Crystal & Space group & System & Functional & Remark & Result \\
\hline
4H-SiC & P63mc & interstitial Au, net spin 1 μB at charge +2 and 0 μB at charge +1, in a metastable form at charge +1 & r²SCAN & - & ΔQ (+2/+1) 1.36 amu^½ Å; ΔR$_{max}$ between charge states +2 and +1 0.10 Å \\
m-HfO$_2$ & - & $\mathrm{S_{O}}$, O sublattice position coordinated by 3 Hf atoms, mean separation 2.08 Å, total spin magnetization 1 μB (charge state +1), 0 μB (charge state 0) & HISS & it has rearranged away from the named sites; one charge is never the lowest (negative U) & ΔQ (+1/0) 3.04 amu^½ Å; ΔR$_{max}$ between charge states +1 and 0 0.36 Å \\
beta-Si3N4 & P63/m & interstitial Rh, net spin 0 μB at charge -1 and 1 μB at charge -2 & HISS & one charge is never the lowest (negative U) & ΔQ (-1/-2) 2.67 amu^½ Å; ΔR$_{max}$ between charge states -1 and -2 0.18 Å \\
Si & - & $\mathrm{N_{Si}}$, total magnetic moment 0 μB for q = +1 and 1 μB for q = 0 & HSE06 & - & ΔQ (+1/0) 4.76 amu^½ Å; ΔR$_{max}$ between charge states +1 and 0 0.58 Å \\
alpha-quartz SiO$_2$ & - & $\mathrm{Mg_{Si}}$, total magnetic moment 1 μB for q = +1 and 0 μB for q = 0 & HISS & it has rearranged away from the named sites; the same atoms are lower as another defect & ΔQ (+1/0) 3.41 amu^½ Å; ΔR$_{max}$ between charge states +1 and 0 0.40 Å \\
GaN & - & $\mathrm{Ag_{Ga}}$, total magnetic moment 2 μB for q = 0 and 1 μB for q = -1 & DD-r²SCAN & - & ΔQ (0/-1) 1.36 amu^½ Å; ΔR$_{max}$ between charge states 0 and -1 0.07 Å \\
A-La$_2$O$_3$ & - & $\mathrm{Zn_{La}}$, total magnetic moment 0 μB for q = -1 and 1 μB for q = -2 & r²SCAN & one charge is never the lowest (negative U) & ΔQ (-1/-2) 6.35 amu^½ Å; ΔR$_{max}$ between charge states -1 and -2 0.68 Å \\